Computed values

PBEsol gives Zr3Pd2InN in Fd-3m a V/N of 16.5 Å³ per atom.

r²SCAN predicts that K₃Gd₃O₅NH in #12 (remark: the magnetic order is undecided) has a magnetic moment per atom of 0.00 Bohr magnetons per atom.